First-principles data

r2SCAN+rVV10 gives AgScTe₂ (silver scandium telluride) (space group P-3m1, trigonal) a calculated SOC-corrected minimum direct gap of 0.82 eV.

r2SCAN+U predicts that the inner-shell 1s electrons of O atoms in LaNiIrO₆ (lanthanum nickel iridium oxide) (space group P312, trigonal) has a binding energy with respect to the top of the valence band of 527.97 eV.

r2SCAN+U and HSE06 gives ZnCrTi(PO4)3 (space group R3c) (remark: signs depend on the cell's orientation) a piezoelectric constant e15 of -0.01 C/m², a piezoelectric constant e22 of 0.07 C/m², a piezoelectric constant e31 of -0.05 C/m² and a piezoelectric constant e33 of -0.12 C/m².

r2SCAN + SOC predicts that holes in In5As3S3 (space group Pmm2) (remark: The undoped crystal's own electrons and holes change the coefficient by 10 μV/K or more up to 10¹⁸ per cm³ at 900 K, and the second set's often at heavier doping and lower temperature too. Those values hang on the gap, and on giving electrons and holes the same relaxation time. r2SCAN usually makes a gap too narrow. HSE06 gives these bands a gap of 0.98 eV) has a thermoelectric power at 600 K and a carrier density of 1e+18 cm⁻³ of 501 uV/K, a thermoelectric power at 600 K and a carrier density of 1e+19 cm⁻³ of 305 uV/K, a thermoelectric power at 600 K and a carrier density of 1e+20 cm⁻³ of 119 uV/K and a thermoelectric power at 600 K and a carrier density of 1e+21 cm⁻³ of 55 uV/K.

r2SCAN gives AgAsSeO6 (space group P312) (at 300 K) a percentage ratio of third-order to harmonic forces under classical thermal sampling of 11, a percent 4-phonon contribution to τ⁻¹ of heat-carrying phonons of 11 and a 100 × κC/(κP + κC) of 4.

r2SCAN predicts that TiMgTeO₆ (space group P-31c, trigonal) (600 K) has an intragranular κ_lat along the a axis (grain size 100 nm) of 3.3 W/m·K, a b-axis κph within one 100 nm crystallite of 3.3 W/m·K and a single-grain lattice thermal conductivity κl (c axis, 100 nm grain) of 2.2 W/m·K.

r2SCAN predicts that Cu3PO4 (space group P-3m1) has a high-frequency dielectric constant of 4.66, an ionic contribution to the dielectric constant of 9.76, a refractive index of 2.16, a linear birefringence of 0.051, a reflectance R (hν < Eg) of 0.134 and an electronic polarisability of 11.9 Å³ per formula unit.

r2SCAN and r2SCAN+rVV10 predicts that Cs₂WSe₄ (cesium tungsten selenide) (space group Pnma, orthorhombic) has a highest longitudinal-optic (LO) polar mode frequency of 328 cm^-1.

HSE06 + SOC gives holes in Ba3AlSb3 (space group Cmce) a peak τ-scaled power factor σS²/τ at 300 K of 7.8 ×10¹⁰ W/(m K² s), a peak τ-scaled power factor σS²/τ at 600 K of 19 ×10¹⁰ W/(m K² s) and a peak τ-scaled power factor σS²/τ at 900 K of 24 ×10¹⁰ W/(m K² s).

r2SCAN+U and HSE06 gives Fe₆OF₁₁ (space group Cm, monoclinic) (remark: signs depend on the cell's orientation) a piezoelectric matrix element d31 (strain-charge form) of -0.6 pC/N, a piezoelectric matrix element d32 (strain-charge form) of -0.7 pC/N, a piezoelectric matrix element d33 (strain-charge form) of 1.2 pC/N and a piezoelectric matrix element d35 (strain-charge form) of 2.0 pC/N.

r2SCAN + SOC predicts that holes in Ca2Pd2Ge (space group Fdd2) (remark: The undoped crystal's own electrons and holes change the coefficient by 10 μV/K or more up to 10²⁰ per cm³ at 300 K, up to 10²¹ at 600 K and up to 10²¹ at 900 K, and the second set's often at heavier doping and lower temperature too. Those values, of which some even have their sign reversed, hang on the overlap, and on giving electrons and holes the same relaxation time. HSE06 gives these bands no gap) has a peak τ-scaled power factor σS²/τ at 300 K of 3.5 ×10¹⁰ W/(m K² s), a peak τ-scaled power factor σS²/τ at 600 K of 8.1 ×10¹⁰ W/(m K² s) and a peak τ-scaled power factor σS²/τ at 900 K of 6.9 ×10¹⁰ W/(m K² s).

r2SCAN gives Pb₄Zr₃TiO₁₂ (lead zirconium titanium oxide) (space group I4mm, tetragonal) (remark: signs depend on the cell's orientation) a SHG coefficient d31 of 8.51 pm/V and a SHG coefficient d33 of 0.81 pm/V.